Computed values

Formula	Case	Method	Remark	Transition level above valence band of amorphous La2O3 (+4/+3) [eV]
V_O with 2 added F near the a-La2O3/a-HfO2 interface	0.5 Å from interface 1 on the amorphous HfO2 side	HISS	one site in one model; the glass itself may hold the carrier; includes a wider rearrangement of the stack; involves a charge at which the stack's own anions bond to each other; its depth differs with its charge; the same calculation in HSE06 missed its lab check	0.52